Computed values

monoclinic (P21/c) HfO2 with Al on 12.5% of cation sites and F on 6.25% of anion sites, stress-free, one quasi-random Hf28Al4O60F4 cell by PBEsol => εr^S (static, mean) 17.6, minimum principal value of the static relative permittivity tensor at fixed strain 14.9, intermediate principal low-frequency dielectric constant at constant strain, ionic plus electronic 18.2, largest principal static εr at constant strain 19.8
(Lu, Ta)-codoped t-ZrO2 (P42/nmc) with dopants on 3.12% and 3.12% of cation sites, respectively, stress-free, one quasi-random Zr30LuTaO64 cell by HSE06 (remark: the same calculation in r2SCAN+rVV10 missed its lab check; functionals disagree widely) => εr^S (static, mean) 87.7, minimum principal value of the static relative permittivity tensor at fixed strain 22.2, intermediate principal low-frequency dielectric constant at constant strain, ionic plus electronic 97.3, largest principal static εr at constant strain 143.8
vacancy-compensated Ca-doped ZrO2 (monoclinic, P21/c) with 3.12% Ca on cation sites and 1.56% vacancies on O sites, stress-free, one quasi-random Zr31CaO63 cell by r²SCAN => εr^S (static, mean) 19.9, minimum principal value of the static relative permittivity tensor at fixed strain 16.6, intermediate principal low-frequency dielectric constant at constant strain, ionic plus electronic 20.9, largest principal static εr at constant strain 22.2
tetragonal (P42/nmc) ZrO2 with Sc on 12.5% of the cation sites and Nb on 12.5% of the cation sites, stress-free, one quasi-random Zr24Sc4Nb4O64 cell by r²SCAN (remark: the same calculation in r2SCAN+rVV10 missed its lab check) => εr^S (static, mean) 50.0, minimum principal value of the static relative permittivity tensor at fixed strain 19.5, intermediate principal low-frequency dielectric constant at constant strain, ionic plus electronic 58.8, largest principal static εr at constant strain 71.8
Pca2₁ Hf0.5Zr0.5O2 with La on 12.5% and Ta on 12.5% of the cation sites, stress-free, one quasi-random Hf12Zr12La4Ta4O64 cell by PBEsol (remark: the polar phase is strongly distorted) => εr^S (static, mean) 42.1, static dielectric tensor component ε11 at fixed strain, with 1 along the long axis a 25.2, b-axis static k value at fixed strain 40.3, εc at fixed strain (static, polar axis) 60.9
tetragonal P42/nmc HfO2 co-doped with Sc on 3.12% of cation sites and H on 1.56% of anion sites, stress-free, one quasi-random Hf31ScO63H cell by HSE06 (remark: the same calculation in r2SCAN+rVV10 missed its lab check; functionals disagree widely) => εr^S (static, mean) 81.5, minimum principal value of the static relative permittivity tensor at fixed strain 17.5, intermediate principal low-frequency dielectric constant at constant strain, ionic plus electronic 112.6, largest principal static εr at constant strain 114.5
monoclinic (P21/c) Hf0.5Zr0.5O2 with Ti on 6.25% of the cation sites, clamped to the polar phase's (111) plane at -2% biaxial strain, in its own lowest orientation, one quasi-random Hf15Zr15Ti2O64 cell by PBEsol (remark: not checked against measurements; the monoclinic phase is strongly distorted) => εr^S (static, mean) 23.2, out-of-plane static dielectric constant at constant strain, long axis about 55° and twofold axis about 55° off the film normal, the normal lying in its acute angle 21.7, mean electronic dielectric constant 5.23, minimum principal value of the static relative permittivity tensor at fixed strain 16.9, intermediate principal low-frequency dielectric constant at constant strain, ionic plus electronic 22.7, largest principal static εr at constant strain 30.0
polar o-Hf0.5Zr0.5O2 with 12.5% of the cations replaced by Al and 3.12% of the O sites left vacant as compensation, stress-free, one quasi-random Hf14Zr14Al4O62 cell by r2SCAN+rVV10 (remark: the polar phase is strongly distorted; a more distorted form of the stress-free polar phase is lower; linear only in small fields) => εr^S (static, mean) 30.8, static dielectric tensor component ε11 at fixed strain, with 1 along the long axis a 20.5, b-axis static k value at fixed strain 27.2, εc at fixed strain (static, polar axis) 44.7
ZrO2:Mg,Mo (3.12 and 3.12 cat%, respectively) in the monoclinic P21/c phase, stress-free, one quasi-random Zr30MgMoO64 cell by PBEsol => εr^S (static, mean) 21.4, minimum principal value of the static relative permittivity tensor at fixed strain 17.3, intermediate principal low-frequency dielectric constant at constant strain, ionic plus electronic 22.3, largest principal static εr at constant strain 24.5
monoclinic ZrO2 of space group P21/c doped with La (12.5% of cation sites) and Ti (6.25% of cation sites), compensated by vacancies on 3.12% of O sites, stress-free, one quasi-random Zr26La4Ti2O62 cell by PBEsol => εr^S (static, mean) 24.1, minimum principal value of the static relative permittivity tensor at fixed strain 19.6, intermediate principal low-frequency dielectric constant at constant strain, ionic plus electronic 25.3, largest principal static εr at constant strain 27.6
vacancy-compensated Nd-doped Hf0.5Zr0.5O2 (monoclinic, P21/c) with 18.8% Nd on cation sites and 4.69% vacancies on O sites, stress-free, one quasi-random Hf13Zr13Nd6O61 cell by r²SCAN (remark: a more distorted form of the stress-free monoclinic phase is lower) => εr^S (static, mean) 19.3, minimum principal value of the static relative permittivity tensor at fixed strain 16.9, intermediate principal low-frequency dielectric constant at constant strain, ionic plus electronic 20.0, largest principal static εr at constant strain 21.1
polar o-HfO2 with 6.25% of the cations replaced by Sc and 1.56% of the O sites left vacant as compensation, (001) film at +2% biaxial strain, one quasi-random Hf30Sc2O63 cell by r2SCAN+rVV10 (remark: not checked against measurements) => εr^S (static, mean) 23.0, static dielectric constant normal to the film at fixed strain 23.5, mean electronic dielectric constant 4.68, static dielectric tensor component ε11 at fixed strain, with 1 along the long axis a 19.9, b-axis static k value at fixed strain 25.6, εc at fixed strain (static, polar axis) 23.5
monoclinic (P21/c) HfO2 with Ce on 6.25% of the cation sites, clamped to the polar phase's (001) plane at +1% biaxial strain, in its own lowest orientation, one quasi-random Hf30Ce2O64 cell by LDA (remark: not checked against measurements) => εr^S (static, mean) 18.9, ε⊥ at constant strain (long axis ∥ film normal, twofold axis in the film plane) 15.7, mean electronic dielectric constant 5.17, minimum principal value of the static relative permittivity tensor at fixed strain 15.4, intermediate principal low-frequency dielectric constant at constant strain, ionic plus electronic 20.0, largest principal static εr at constant strain 21.2
(Al, F) co-substituted perovskite CaTiO3 (1 Al on Ti sites and 1 F on O sites per 8 formula units), lowest arrangement found, stress-free, space group P1, pseudocubic axes a ≤ b ≤ c, single domain at 0 K and fixed strain by PBEsol (remark: the same calculation in r2SCAN+rVV10 missed its lab check; the cell is polar, so this may be a frozen ferroelectric's response; r2SCAN+rVV10 overestimates undoped CaTiO3's permittivity) => mean static relative permittivity 156, εs along a 120, total (electronic + ionic) dielectric constant along b 162, static dielectric constant along c 184
Hf0.5Zr0.5O2:Y,Ta (6.25 and 6.25 cat%, respectively) in the monoclinic P21/c phase, clamped to the polar phase's (001) plane at -2% biaxial strain, in its own lowest orientation, one quasi-random Hf14Zr14Y2Ta2O64 cell by r²SCAN (remark: not checked against measurements) => εr^S (static, mean) 18.4, ε⊥ at constant strain (long axis ∥ film normal, twofold axis in the film plane) 15.6, mean electronic dielectric constant 4.74, minimum principal value of the static relative permittivity tensor at fixed strain 15.3, intermediate principal low-frequency dielectric constant at constant strain, ionic plus electronic 19.6, largest principal static εr at constant strain 20.3
monoclinic (P21/c) HfO2 with Si on 18.8% of the cation sites, stress-free, one quasi-random Hf26Si6O64 cell by LDA => εr^S (static, mean) 18.1, minimum principal value of the static relative permittivity tensor at fixed strain 15.3, intermediate principal low-frequency dielectric constant at constant strain, ionic plus electronic 18.2, largest principal static εr at constant strain 20.9
HfO2 in the polar orthorhombic phase (space group Pca2_1, No. 29) with uncompensated V_O on 1.56% of O sites, (001) film at -2% biaxial strain, Hf32O63 cell by r²SCAN (remark: not checked against measurements) => εr^S (static, mean) 20.2, static dielectric constant normal to the film at fixed strain 21.1, mean electronic dielectric constant 4.88, static dielectric tensor component ε11 at fixed strain, with 1 along the long axis a 18.0, b-axis static k value at fixed strain 21.4, εc at fixed strain (static, polar axis) 21.1
vacancy-compensated Mg-doped HfO2 (monoclinic, P21/c) with 3.12% Mg on cation sites and 1.56% vacancies on O sites, clamped to the polar phase's (001) plane at -2% biaxial strain, in its own lowest orientation, one quasi-random Hf31MgO63 cell by PBEsol (remark: not checked against measurements) => εr^S (static, mean) 17.1, ε⊥ at constant strain (long axis ∥ film normal, twofold axis in the film plane) 14.8, mean electronic dielectric constant 4.92, minimum principal value of the static relative permittivity tensor at fixed strain 14.4, intermediate principal low-frequency dielectric constant at constant strain, ionic plus electronic 18.0, largest principal static εr at constant strain 18.9
perovskite phase of CaTiO3, (001) film clamped to the lattice of SrMoO3, space group Pmn21, pseudocubic axes a ≤ b, single domain at 0 K and fixed strain by r2SCAN+rVV10 with PBEsol's Born charges and ε∞ (remark: this method missed its lab check; the cell is polar, so this may be a frozen ferroelectric's response; r2SCAN+rVV10 overestimates undoped CaTiO3's permittivity) => mean static relative permittivity 37.8, out-of-plane static dielectric constant 44.6, εs along a 34.4, total (electronic + ionic) dielectric constant along b 34.4, static dielectric constant along c 44.6
O-deficient t-ZrO2 (P42/nmc) with 1.56% of O sites vacant and uncompensated, clamped to the polar phase's (001) plane at -2% biaxial strain, in its own lowest orientation, Zr32O63 cell by r2SCAN+rVV10 (remark: this method missed its lab check) => εr^S (static, mean) 39.2, static εzz at fixed strain, z along the film normal and the fourfold axis normal to z 53.4, minimum principal value of the static relative permittivity tensor at fixed strain 18.4, intermediate principal low-frequency dielectric constant at constant strain, ionic plus electronic 45.7, largest principal static εr at constant strain 53.4
monoclinic (P21/c) HfO2 with Zn on 9.38% of the cation sites and compensating vacancies on 4.69% of the O sites, stress-free, one quasi-random Hf29Zn3O61 cell by PBEsol => εr^S (static, mean) 17.9, minimum principal value of the static relative permittivity tensor at fixed strain 15.7, intermediate principal low-frequency dielectric constant at constant strain, ionic plus electronic 18.9, largest principal static εr at constant strain 19.1
polar o-Hf0.75Zr0.25O2 with 6.25% of the cations replaced by Sr and 3.12% of the O sites left vacant as compensation, stress-free, one quasi-random Hf23Zr7Sr2O62 cell by r2SCAN+rVV10 => εr^S (static, mean) 22.0, static dielectric tensor component ε11 at fixed strain, with 1 along the long axis a 20.0, b-axis static k value at fixed strain 22.3, εc at fixed strain (static, polar axis) 23.6
polar orthorhombic (space group No. 29) ZrO2 co-substituted with Gd (6.25% of cation sites) and Ge (3.12% of cation sites) plus compensating O-site vacancies (1.56% of O sites), stress-free, one quasi-random Zr29Gd2GeO63 cell by r²SCAN => εr^S (static, mean) 28.0, static dielectric tensor component ε11 at fixed strain, with 1 along the long axis a 22.1, b-axis static k value at fixed strain 29.0, εc at fixed strain (static, polar axis) 32.8
Mg-substituted rutile TiO2 (8-f.u. supercell, 1 Mg_Ti, 1 oxygen vacancy), lowest arrangement found, (110) film at 0% biaxial strain, space group Cm, the ideal rutile cell's axes a ≤ b, single domain at 0 K and fixed strain by PBEsol (remark: the same calculation in r2SCAN+rVV10 missed its lab check; for one orientation of the dopants; the cell is polar, so this may be a frozen ferroelectric's response; undoped rutile TiO2 comes out much too soft) => mean static relative permittivity 105, out-of-plane static dielectric constant 75.3, εs along a 88.6, total (electronic + ionic) dielectric constant along b 88.6, static dielectric constant along c 137
Hf0.25Zr0.75O2 in the tetragonal P42/nmc structure with Ba replacing 6.25% of the cations, charge-balanced by vacancies on 3.12% of the O sites, stress-free, one quasi-random Zr23Hf7Ba2O62 cell by HSE06 (remark: the same calculation in r2SCAN+rVV10 missed its lab check; the tetragonal cell is distorted, and is tetragonal only on average; linear only in small fields) => εr^S (static, mean) 37.9, minimum principal value of the static relative permittivity tensor at fixed strain 29.8, intermediate principal low-frequency dielectric constant at constant strain, ionic plus electronic 36.5, largest principal static εr at constant strain 47.4
polar orthorhombic (Pca21) ZrO2 with S on 3.12% of the anion sites, stress-free, Zr32O62S2 cell by HSE06 => εr^S (static, mean) 25.8, static dielectric tensor component ε11 at fixed strain, with 1 along the long axis a 22.5, b-axis static k value at fixed strain 27.4, εc at fixed strain (static, polar axis) 27.5
Ba-alloyed SrZrO3 perovskite with 2 Ba on the Sr sublattice per 8 formula units, one quasi-random cell, stress-free, space group P21/m, pseudocubic axes a ≤ b ≤ c, single domain at 0 K and fixed strain by r2SCAN+rVV10 with PBEsol's Born charges and ε∞ (remark: this method missed its lab check) => mean static relative permittivity 37.9, εs along a 38.7, total (electronic + ionic) dielectric constant along b 40.6, static dielectric constant along c 34.3
Zr-doped monoclinic HfO2 (space group P21/c), 75% of cation sites, with the dopants filling adjacent cation planes one after another normal to the b axis of the polar phase, stress-free, Zr24Hf8O64 cell by PBEsol => εr^S (static, mean) 20.0, minimum principal value of the static relative permittivity tensor at fixed strain 16.4, intermediate principal low-frequency dielectric constant at constant strain, ionic plus electronic 20.8, largest principal static εr at constant strain 22.9
polar orthorhombic (Pca21) Hf0.5Zr0.5O2 with Lu on 3.12% of the cation sites and Ta on 3.12% of the cation sites, stress-free, one quasi-random Hf15Zr15LuTaO64 cell by PBEsol => εr^S (static, mean) 24.4, static dielectric tensor component ε11 at fixed strain, with 1 along the long axis a 21.5, b-axis static k value at fixed strain 26.9, εc at fixed strain (static, polar axis) 24.7
tin-doped monoclinic ZrO2, S.G. P21/c, 3.12% cation-site doping, 3.12% of O sites vacant and uncompensated, stress-free, one quasi-random Zr31SnO62 cell by r2SCAN+rVV10 (remark: not checked against measurements) => εr^S (static, mean) 20.0, mean electronic dielectric constant 5.13, minimum principal value of the static relative permittivity tensor at fixed strain 16.7, intermediate principal low-frequency dielectric constant at constant strain, ionic plus electronic 21.1, largest principal static εr at constant strain 22.2
Sc-substituted rutile TiO2 (8-f.u. supercell, 2 Sc_Ti, 1 oxygen vacancy), lowest arrangement found, (101) film clamped to the lattice of SnO2, space group P1, the ideal rutile cell's axes, single domain at 0 K and fixed strain by PBEsol (remark: the same calculation in r2SCAN+rVV10 missed its lab check; undoped rutile TiO2 comes out much too soft) => mean static relative permittivity 65.3, out-of-plane static dielectric constant 44.0, εs along a 75.2, total (electronic + ionic) dielectric constant along b 75.5, static dielectric constant along c 45.1
monoclinic (P21/c) ZrO2 with Ga on 12.5% of cation sites and F on 6.25% of anion sites, stress-free, one quasi-random Zr28Ga4O60F4 cell by r²SCAN => εr^S (static, mean) 19.2, minimum principal value of the static relative permittivity tensor at fixed strain 17.0, intermediate principal low-frequency dielectric constant at constant strain, ionic plus electronic 19.9, largest principal static εr at constant strain 20.7